Computed values

Q: What does r2SCAN+rVV10 give for Ta3SeI4Br3 [P3m1]?
A: The magnetic moment is 0.0 μB per atom.

Q: What does r2SCAN meta-GGA give for BaPtO2 [Cmcm]?
A: The magnetic moment is 0.0 μB per atom.

Q: What does r2SCAN meta-GGA give for SrCdAsH [P3m1]?
A: The magnetic moment is 0.0 μB per atom.

Task: estimate the r2SCAN+rVV10 result for K2PdBr4 (dipotassium tetrabromopalladate) [P4/mmm].
Answer: magnetic moment 0.0 μB per atom

Q: What does DFT-LDA give for La4Ac2B2N7 [C2/m]?
A: The magnetic moment is 0.0 μB per atom.

Q: What does r2SCAN meta-GGA give for BOF (boron fluoride oxide) [Pmn21]?
A: The magnetic moment is 0.0 μB per atom.

Task: estimate the HSE06 hybrid DFT result for InSnSbO6 [P312].
Answer: magnetic moment 0.0 μB per atom

Task: estimate the r2SCAN meta-GGA result for YAgSi [P-6m2].
Answer: magnetic moment 0.0 μB per atom

Q: What does r2SCAN meta-GGA give for SrMgIn8 [P4/m]?
A: The magnetic moment is 0.0 μB per atom.

Task: estimate the r2SCAN meta-GGA result for Zr2ReIn [P4/mmm].
Answer: magnetic moment 0.0 μB per atom

Task: estimate the r2SCAN meta-GGA result for BS (boron monosulfide) [I4/m].
Answer: magnetic moment 0.0 μB per atom

Q: What does r2SCAN meta-GGA give for NaGaTi2O2 [P-6m2] (remark: the magnetic order is undecided)?
A: The magnetic moment is 0.2 μB per atom.

Task: estimate the r2SCAN+rVV10 result for KSbH2 [C2].
Answer: magnetic moment 0.0 μB per atom

Task: estimate the r2SCAN meta-GGA result for VCrB4 [R3m].
Answer: magnetic moment 0.0 μB per atom

Task: estimate the r2SCAN meta-GGA result for SrCuSi3 [I4mm].
Answer: magnetic moment 0.0 μB per atom

Task: estimate the r2SCAN meta-GGA result for P5S [Pm].
Answer: magnetic moment 0.0 μB per atom

Task: estimate the DFT (PBEsol) result for LiMgIrZn [F-43m].
Answer: magnetic moment 0.0 μB per atom

Task: estimate the HSE06+D3 result for (NH4)2PdCl4 [P422].
Answer: magnetic moment 0.0 μB per atom

Q: What does r2SCAN meta-GGA give for Ti2Nb2CN3 [R-3m]?
A: The magnetic moment is 0.0 μB per atom.

Q: What does r2SCAN+rVV10 give for Na7InS3 [I4/mmm]?
A: The magnetic moment is 0.0 μB per atom.

Task: estimate the r2SCAN+rVV10 result for Zr2CSe2 [P-3m1].
Answer: magnetic moment 0.0 μB per atom

Q: What does r2SCAN meta-GGA give for TaMo [Cmmm]?
A: The magnetic moment is 0.0 μB per atom.

Q: What does r2SCAN+rVV10 give for NbReO6 [R3]?
A: The magnetic moment is 0.0 μB per atom.

Q: What does r2SCAN meta-GGA give for BaHF (barium fluorohydride) [F-43m]?
A: The magnetic moment is 0.0 μB per atom.

Task: estimate the r2SCAN+rVV10 result for ordered Cs0.5K0.5PdSe2 [C2221].
Answer: magnetic moment 0.0 μB per atom

Task: estimate the r2SCAN meta-GGA result for Cs4K2(O2)3 [Amm2].
Answer: magnetic moment 0.0 μB per atom

Task: estimate the r2SCAN+rVV10 result for LiY2RuI2 [P-3m1].
Answer: magnetic moment 0.0 μB per atom

Q: What does r2SCAN meta-GGA give for CaRh2P2 [I4/mmm]?
A: The magnetic moment is 0.0 μB per atom.

Task: estimate the r2SCAN meta-GGA result for Na2Ag2Sn [R-3m].
Answer: magnetic moment 0.0 μB per atom

Task: estimate the r2SCAN+rVV10 result for LiSrSb [P-6m2].
Answer: magnetic moment 0.0 μB per atom

Q: What does r2SCAN+rVV10 give for LiTe7 [Pm-3m]?
A: The magnetic moment is 0.0 μB per atom.

Task: estimate the r2SCAN meta-GGA result for CsTmS2 [P63/mmc] (remark: 4f moments left out).
Answer: magnetic moment 0.0 μB per atom